| compound | symmetry | system | method | remark | ideal shear strength (first peak of the true stress) [GPa] | engineering shear strain at the peak stress [%] | change in the ideal shear strength from the pure host's [%] |
|---|---|---|---|---|---|---|---|
| germanium | Fd-3m | ordered substitutional alloy with Pb occupying 1/16 of the Ge sites, electrically neutral F-43m cell of Ge15Pb, shear loading along [11-2] on (111), fully relaxed apart from the imposed shear | PBEsol | not checked against measurements; earlier instabilities weren't tested | 3.77 | 24.5 | -20.4 |